First-principles data

1. LiAgCuPS4 (Aem2): DFT (PBEsol) average volume per atom 18.9 Å³ per atom
2. 1T-PdTe2, Ga_Pd center, 1 in 9: DFT (PBEsol) ΔE_sub 0.74 eV